Simulation summary

Within DFT-HSE06, AlWCN (P63mc, hexagonal) is found to have a theoretical min. direct gap of 1.89 eV.
Mn2WO5 (Immm) was studied in r2SCAN+U, where its volume per atom equals 14.0 Å^3/atom.
Within DFT-r2SCAN, Pt7Pd6CoFe4 (Pmm2, orthorhombic) is found to have an enthalpy of formation of -0.23 eV per atom.
La4SbO4I (P-1, triclinic) was studied in r2SCAN+D4, where its theoretical min. direct gap equals 1.86 eV.
SnSi6 (P63/mmc, hexagonal) was studied in DFT-r2SCAN, where its enthalpy of formation equals 0.21 eV per atom.
Within DFT-r2SCAN, Y3Ni6N (Pm) is found to have a volume per atom of 14.7 Å^3/atom.
Within DFT-r2SCAN, an IrMn3(2 1 3) slab (I4/mmm, tetragonal) is found to have an electron work function of 4.18 eV.
TaMn2Si (Fm-3m, cubic) was studied in DFT-r2SCAN, where its theoretical band gap Eg equals 0.00 eV.
Mg2S2O4 (P21/c, monoclinic) was studied in r2SCAN+rVV10, where its crystal density equals 2.68 g/cm^3, its E_compound − E_competing phases equals 90 meV atom⁻¹ and its cohesive energy equals 4.65 eV per atom.
Ga6CdGeAs8 (Imm2, orthorhombic) was studied in r2SCAN+rVV10, where its crystal density equals 5.37 g/cm^3, its E_compound − E_competing phases equals 39 meV atom⁻¹, its cohesive energy equals 3.32 eV per atom and its Fermi-level density of states equals 0.02 per eV per atom.
SrSc2SiO6 (P-1) was studied in DFT-r2SCAN, where its crystal density equals 3.95 g/cm^3, its E_compound − E_competing phases equals 81 meV atom⁻¹ and its cohesive energy equals 6.64 eV per atom.
In2Pt5Ba (Pna21, orthorhombic) was studied in DFT-r2SCAN, where its enthalpy of formation equals -0.56 eV per atom.
Within r2SCAN fit to orders, Monte Carlo, Al6Mn4Ni5Ge3O24 (C2/m, monoclinic) (transition: Néel) is found to have a T_N (fit to magnetic configurations) of 71 K.
GaPO4 (P21) was studied in DFT-r2SCAN, where its bulk modulus K equals 20 GPa.
SnGe2O5 (P-1, triclinic) was studied in r2SCAN+rVV10, where its crystal density equals 6.17 g/cm^3, its E_compound − E_competing phases equals 122 meV atom⁻¹ and its cohesive energy equals 4.91 eV per atom.
GdO (P-3m1, trigonal) was studied in DFT-r2SCAN, where its net spin moment equals 0.00 μ_B/atom.
TaGaCoS5 (P-3m1, trigonal) was studied in r2SCAN+rVV10, where its volume per atom equals 18.4 Å^3/atom.
W19MoSi4 (P4mm) was studied in DFT-r2SCAN, where its modulus of elasticity in shear equals 167.9 GPa and its Young's modulus (Y) equals 424 GPa.
Within r2SCAN+rVV10, a Sb4S3(11-23) slab (R-3m, rhombohedral) is found to have an electron work function of 4.25 eV.
Within DFT-r2SCAN, PdGe2 (Pnnm, orthorhombic) is found to have a bulk modulus K of 113 GPa.
Within r2SCAN+rVV10, OsCr3O6F2 (P21212, orthorhombic) is found to have a bulk modulus K of 204 GPa.
Within DFT-r2SCAN, RaSnWO6 (Pnma) is found to have an enthalpy of formation of -2.42 eV per atom.
Within DFT-r2SCAN, ScNbO3 (R-3) is found to have a volume per atom of 12.4 Å^3/atom.
Within r2SCAN+U, AlFe3F12 (C2, monoclinic) is found to have a net spin moment of 0.00 μ_B/atom.